Simulation summary

1. iridium in Fm-3m, under uniaxial compression along [110], all other stress components relaxed: r2SCAN meta-GGA (remark: past the first instability in r2SCAN) Ir–Ir distance for the most elongated neighbor pair under 19% compressive strain 2.908 angstrom, Ir–Ir distance for the most elongated neighbor pair under 20% compressive strain 2.938 angstrom, Ir–Ir distance for the most elongated neighbor pair under 22% compressive strain 2.992 angstrom